Calculated properties

DFT-PBE gives LaFe2Ge2 (I4/mmm) a ΔH_f of -0.4 eV/atom. DFT (LDA) gives PbSiSn2 (P2_1/m, no. 11) (remark: doubtful: it includes the strain energy of another functional's geometry) a ΔH_f of 0.2 eV/atom. DFT-PBE gives a sheet of In5GaSe6 (remark: doubtful: it includes the strain energy of another functional's geometry) a ΔH_f of -0.5 eV/atom. DFT-PBEsol predicts that FeNiPt (P3m1, no. 156) has a ΔH_f of 0.0 eV/atom.